formula, symmetry, case, functional, result
ZnMnIrO6, #163, -, r2SCAN+U and HSE06, wavenumber of the most intense infrared band 469 cm^-1; band strength A of the most intense IR absorption 8295 km/mol; total integrated IR intensity 12226 km/mol; wavenumber of the highest-lying longitudinal polar phonon 706 cm^-1
schafarzikite-type zinc antimonite, -, at 300 K, DFT (r2SCAN), lattice thermal conductivity along the a axis 1.6 W/(m K); phonon thermal conductivity along b 1.6 W/(m K); lattice thermal conductivity along the c axis 2.7 W/(m K)